Calculated properties

crystal	system	theory	remark	result
Ag at the Σ5 (310)[001] symmetric tilt grain boundary in bcc Mo	one solute atom per 0.78 nm²	DFT (PBEsol)	only its sign in r2SCAN was checked against measurements	solute-induced change in the work of separation per solute atom in the Rice-Wang model, lowest-energy site on either fracture surface (negative = embrittling) -1.75 eV
Ta at the [1-100](11-24) STGB in hcp Ru (tilt axis [1-100], boundary plane (11-24))	A = 0.65 nm² per solute	DFT (PBEsol)	only its sign in r2SCAN was checked against measurements	ΔW<sub>sep</sub> per solute atom (Rice-Wang), as-cleaved solute site, negative for embrittlement -0.01 eV
H at the Σ13 (431)[-111] symmetric tilt grain boundary in fcc Cu	A = 0.98 nm² per solute	DFT (PBEsol)	only its sign in r2SCAN was checked against measurements	solute-induced change in the work of separation per solute atom in the Rice-Wang model, lowest-energy site on either fracture surface (negative = embrittling) -0.51 eV
Ru-doped Rh Σ5 (210)[001] symmetric tilt grain boundary (fcc)	A = 0.81 nm² per solute	RPBE	only its sign in r2SCAN was checked against measurements	solute-induced change in the work of separation per solute atom in the Rice-Wang model, lowest-energy site on either fracture surface (negative = embrittling) 0.01 eV